r2SCAN+rVV10 predicts that the reaction AlH2* + F* + SiH4(g) → AlH3* + SiH3F(g) at the added Al atom (originally bonded to 5 F) on α-AlF3(01-12) with one added AlF3 unit (1.92 nm² cell) (remark: not checked against measurements; a state may be metastable) has a reaction energy of the ligand's uptake of 1.22 eV. DFT-r2SCAN gives an extra Li atom in porous organosilicate glass (SiCOH) with two methyl groups to three Si (charge +1, mean over cells' lowest sites) (remark: this method missed its lab check; the glass is a bond-switching model) a first-neighbour distance of the Li atom of 1.95 angstrom. transition-state theory on HSE06-D3(BJ)//r2SCAN+rVV10 predicts that tricarbonyl(1,3-cyclohexadiene)ruthenium adsorbed on amorphous Al2O3 film surface with an areal OH density of 7.2/nm² (1.11 nm² surface unit cell) (remark: not checked against measurements; one patch of a glass that a learned potential made; the slab has a lower form) has a molecular desorption activation energy from the local Arrhenius slope at 250 °C of 0.88 eV, a log10 of the molecular desorption rate constant in s⁻¹ at 150 °C of 7.8, a log10 of the molecular desorption rate constant in s⁻¹ at 250 °C of 9.9, a log10 of the molecular desorption rate constant in s⁻¹ at 350 °C of 11.2 and a log10 of the molecular desorption rate constant in s⁻¹ at 450 °C of 12.2. CCSD(T)//ωB97X-D3(BJ) predicts that gaseous Mn(O2CH) (name: (formato)manganese) (remark: not checked against measurements) has a vertical ionization energy of 7.57 eV, an AIE of 7.31 eV, a vertical electron affinity of 0.83 eV, an AEA of 0.89 eV and a vertical detachment energy (VDE) of the anion of 1.30 eV. DFT-PBEsol predicts that perovskite-phase CaZrO3 ((111)-oriented film under -2% biaxial strain, space group P21/c) (remark: not checked against measurements) has an energy cost of straining the stress-free cell of 35.0 meV per formula unit and an avg. in-plane stress (tensile +, compressive −) of -4.6 GPa. ωB97M-V/C-PCM//B3LYP-D4 gives the SiH(OH)2-GeH3 + H2O2 reaction in water (Si–Ge bond oxidation, cluster model of SiGe) (3 additional explicit water molecules, 1 M etchant, stepwise oxidation) (remark: this method missed its lab check; the change with temperature is unreliable; ωB97M-V's barriers for Ge and SiGe are far above those from measured etch rates) a decadic logarithm of the Eyring–Polanyi rate per bond in s⁻¹ at 80 °C with etchant at 1 mol dm⁻³ of -2.0. DFT-r2SCAN gives interstitial Ir in monoclinic HfO2 in P21/c (net spin 2 μB at charge +5 and 1 μB at charge +4) (remark: an unsure charge correction; one charge would lose its carrier to a band; from an extrapolated curve; such values missed their lab check) a Franck–Condon energy E_FC in final charge state +5, from the ground-state geometry of initial charge state +4 of 0.65 eV and a Huang–Rhys factor S for relaxation in charge state +5 from the geometry of charge state +4 of 17. DFT-r2SCAN gives Ti substituting for Co at the coincidence interface of Si-terminated CoSi2(111) with Ta-terminated WC-type TaN(0001) (substituting on the most compressed Co site, one solute atom per 0.86 nm², matched at 7:12 surface cells, rotated by 10.9°, TaN strained by -2.2% and -2.2%) (remark: not checked against measurements; an idealized interface, with no sites tried inside the TaN; the solute relaxes over 1 Å off that site) an energy change on moving the solute from a substitutional site in bulk CoSi2 to the segregation site of -0.15 eV.